Calculated properties

compound	symmetry	system	method	directionally averaged hole effective mass (harmonic mean) [m_0]	median of the energy distribution of optical transitions [eV]	energy relative to the unstrained structure [meV atom⁻¹]	⟨σ∥⟩ (tension positive) [GPa]
ordered Cd0.75Hg0.25S	Amm2	(010)-plane biaxial strain: -0.75%	GGA-PBEsol	0.225	4.828	0.856	-0.601